Q: What does r2SCAN give for an H atom (neighbours Ga at 1.59 Å (which has 3 O), Zn at 1.98 Å (3 O); nearest O at 2.82 and 2.84 Å) at an O vacancy holding one H (charge +1; as H on metal; the missing O was bonded to 2 Ga and 1 Zn; nearest metals Ga at 1.8 Å, Zn at 2.0 Å, Ga at 2.7 Å, Zn at 3.1 Å and Zn at 3.6 Å) in amorphous InGaZnO4 of low density (5.24 g/cm³) (remark: such values missed their lab check, which had only other elements; a learned potential made the glass)?
A: The ²H QCC (C_Q) is 0.071 MHz and the EFG tensor asymmetry is 0.18.